Q: What does DFT (r2SCAN) give for hexagonal CoPt2 (space group P-62m)?
A: The mean atomic volume is 14.1 Å³ per atom.

Task: estimate the DFT (r2SCAN) result for tetragonal OScTi (space group P4/nmm).
Answer: formation energy from the elements -2.12 eV atom⁻¹

Q: What does r²SCAN+rVV10 give for tetragonal AgAlMg2S4 (space group I-42m)?
A: The electron effective mass is 0.26 m₀.

Q: What does hybrid DFT (HSE06) give for the (100) surface of In6P5As (space group C2) (12.5 Å film)?
A: The VBM depth below vacuum is 5.54 eV.

Task: estimate the r²SCAN+SOC result for hexagonal Cu3Zr (space group P63/mmc).
Answer: mean atomic volume 14.5 Å³ per atom

Task: estimate the r²SCAN+SOC result for the (110) surface of TiPt2Zn2 (space group C2/m) (9.8 Å film).
Answer: E_vac − E_F 4.92 eV

Task: estimate the rev-vdW-DF2 result for monoclinic Bi3GaS3Te3 (space group Pm).
Answer: formation energy from the elements -0.34 eV atom⁻¹

Task: estimate the HSEsol result for neutral antisite Co on the Ru sublattice (CoRu) in tetragonal CoMoRuTi3 (space group P4mm) (24-atom cell).
Answer: density of electronic states g(E) within roughly 0.4 eV on either side of the Fermi level 0.534 states/eV per atom

Q: What does DFT (r2SCAN) give for orthorhombic Ca3N3V (001) (space group Cmcm) (12.5 Å film)?
A: The CBM depth below vacuum is 2.56 eV.

Q: What does rVV10 give for a free-standing 2D crystal of trigonal InSe3Y (space group P3m1) (1 layer) (remark: doubtful: the gap is so narrow that the bands may be inverted)?
A: The harmonic mean of the directional hole effective masses is 0.358 m₀.

Task: estimate the hybrid DFT (HSE06) result for tetragonal AgIn2Zr (space group P4/mmm).
Answer: theoretical band gap E_g 0.00 eV

Task: estimate the r²SCAN+SOC result for a Ta atom occupying a Nb lattice site (TaNb) (site 2 of 2) in alpha-CNb2 (space group Pnma) (1 in 16).
Answer: density of electronic states g(E) within roughly 0.4 eV on either side of the Fermi level 0.358 states/eV per atom

Task: estimate the DFT (r2SCAN) result for rhombohedral Ni3Sn4 (0001) (space group R-3m) (8.7 Å film).
Answer: theoretical band gap E_g 0.00 eV
In experiments on bulk Ni3Sn4 (C2/m), the band gap is 0 eV (metallic, no gap).

Q: What does BLYP give for Mn2CoAl (space group F-43m) (remark: doubtful: the moment doesn't fit the electron count, so bands are partly filled on this k-mesh)?
A: The maximum site-projected spin moment is 3.009 μB.

Q: What does DFT (LDA) give for a P atom occupying a N lattice site (PN) in tetragonal La2N2Zn (space group I4/mmm) (1 in 10)?
A: The density of electronic states g(E) within roughly 0.4 eV on either side of the Fermi level is 0.311 states/eV per atom.

Q: What does DFT (r2SCAN) give for monoclinic Sn2SrTe3 (space group C2/m)?
A: The mean atomic volume is 34.5 Å³ per atom.

Q: What does DFT (r2SCAN) give for neutral antisite Cr on the Hf sublattice (CrHf) in cubic ordered Hf0.5Ti0.5Cr2 (space group F-43m) (24-atom cell)?
A: The density of electronic states g(E) within roughly 0.4 eV on either side of the Fermi level is 0.669 states/eV per atom.

Task: estimate the DFT (r2SCAN) result for a Lu atom occupying a Gd lattice site (LuGd) in orthorhombic CuGd2RbS4 (space group Cmcm) (12.5% Lu).
Answer: total spin magnetic moment of the cell 49 μB and maximum site-projected spin moment 6.989 μB

Q: What does HISS give for the (110) surface of Mg5LaAg4 (space group P4/mmm) (9.3 Å film) (remark: doubtful: it includes the strain energy of another functional's geometry)?
A: The surface formation energy is 0.83 J m-2.

Task: estimate the rev-vdW-DF2 result for the (110) surface of TaAu2Cu (space group P4mm) (10.1 Å film) (remark: doubtful: it includes the strain energy of another functional's geometry).
Answer: surface formation energy 1.80 J m-2

Q: What does r²SCAN+D3(BJ) give for a sheet of MoReS4 (space group Pc) (2 layers)?
A: The average distance from each atom to its closest neighbor is 2.377 Å, the thickness d from the bottommost to the topmost atom is 9.390 Å and the average interlayer spacing is 6.165 Å.

Task: estimate the DFT (LDA) result for Hf2Se3 (space group R-3) (remark: doubtful: it includes the strain energy of another functional's geometry).
Answer: formation energy from the elements -1.31 eV atom⁻¹

Task: estimate the AM05 result for neutral antisite Br on the Pb sublattice (BrPb) in monoclinic BaBr2HgO2Pb (space group Cm) (28-atom cell).
Answer: total spin magnetic moment of the cell 0.999 μB and maximum site-projected spin moment 0.368 μB

Q: What does SCAN give for a neutral vacant O site (VO) (site 1 of 3) in a sheet of N2O6Pd (36-atom cell) (remark: doubtful)?
A: The CBM depth below vacuum is 5.33 eV.